Computed values

When VNb2CN2 in Amm2 (on the lattice of TaNb2CN2) is calculated with HSE12s+SOC, the DOS within ~0.2 eV of E_F is 0.370 states/eV per atom.
When hexagonal Sc2PBi in No. 194 is calculated with HSE, the DOS within ~0.2 eV of E_F is 0.260 states/eV per atom.
We ran r²SCAN+SOC on trigonal VWCN in No. 156 (-0.8% axial strain in the [11-20] direction) and found that its DOS within ~0.2 eV of E_F is 0.173 states/eV per atom, its average electron speed at the Fermi level is 2.738 10⁵ m/s, its strain energy is 1.176 meV atom⁻¹ and its applied uniaxial stress (σ > 0 for tension) is -5.045 GPa.
When hexagonal In2TeSeH2 in No. 187 is calculated with MS2, the DOS within ~0.2 eV of E_F is 0.351 states/eV per atom.
When trigonal SrMgAg2Si2 in No. 164 is calculated with HSE, the DOS within ~0.2 eV of E_F is 0.333 states/eV per atom, the Hill shear modulus is 35.09 GPa, the E_VRH is 88.98 GPa, the C11 is 143.9 GPa, the C12 is 48.31 GPa and the C13 is 30.23 GPa.
We ran HSE on tetragonal BaZrCo2 in No. 123 and found that its DOS within ~0.2 eV of E_F is 0.640 states/eV per atom, its spin polarization near E_F is 10.35 %, its Hill shear modulus is 31.28 GPa, its E_VRH is 77.43 GPa, its C11 is 96.74 GPa and its C12 is 32.80 GPa.
When cubic MnNiPtAl in No. 216 is calculated with WC, the DOS within ~0.2 eV of E_F is 0.590 states/eV per atom, the average electron speed at the Fermi level is 5.031 10⁵ m/s, the spin polarization near E_F is -29.79 % and the maximum spin magnetic moment on a single atom is 3.487 μ_B.
We ran SOGGA on rhombohedral Ga4AlAsBi4 in No. 160 and found that its DOS within ~0.2 eV of E_F is 0.096 states/eV per atom.